Computed values

tetragonal Cu₂ZnSnS₄ in I4̄2m, Al_Sn center, site fraction 1/4 | DFT (PBEsol) | substitution energy E_sub: -1.6 eV
tetragonal ordered Mg₂Si₀.₅Ge₀.₅ in P4/mmm, V_Ge⁰ center, 24-atom supercell | PBE0 (remark: doubtful: a missing or small moment may come from starting with too little spin, or none) | net spin magnetisation per cell: 0.000 Bohr magnetons | highest spin moment of any atom: 0.000 Bohr magnetons
monoclinic HfZr₂TiSe₈ in P2/m, 2D form, 1L | r2SCAN+D3(BJ) | EA: 5.3 eV
tetragonal ScTaFeCo in P4mm, Co_Ta⁰ center, 32-atom cell, chemical potentials of the pure elements | SevenNet-l3i5 (machine-learned potential) | ΔEf: 1.2 eV
Ag, (001)-oriented film, roughly 12 angstroms thick | r2SCAN meta-GGA | N(E) within ~0.2 eV of EF: 0.234 states/eV per atom
monoclinic ordered PtGe₀.₅Si₀.₅ in P2₁/m | DFT (PBEsol) | smallest interatomic separation: 2.411 Å
trigonal Ti₂Si₃C₅ in P3m1, Ta_Ti center (site 2 of 2), site fraction 1/6 | DFT (PBE) | a: 3.191 Å | cell parameter along the c axis: 13.27 Å | average distance from the impurity site to the 4 nearest atoms: 2.040 Å | relative change in mean atomic volume: 0.837 %
Pb2HfTiO6 in I4/m | DFT (PBEsol) | highest phonon frequency at q = 0 for the cell used in the calculation: 801.8 cm-1
rhombohedral Al₅P₃N₂ in R3m, (112̄0) surface plane, 5.4-Å-thick slab | r2SCAN meta-GGA | ionization potential (IP): 5.5 eV
zinc-blende AlAs in F-43m, (110) surface, 8.0 Å film | HSE06 hybrid DFT | ionization potential (IP): 5.9 eV [observed: AlAs (F-43m): ionisation energy = 6 eV]
trigonal PbSi₅C₆ in P31m, (101̄0) surface plane, 9.6-Å-thick slab | DFT (PBEsol) | theoretical VBM–CBM gap: 1.6 eV
tetragonal Sn₄SiC₄Ge in I4̄ | PBE+D3 | theoretical VBM–CBM gap: 0.8 eV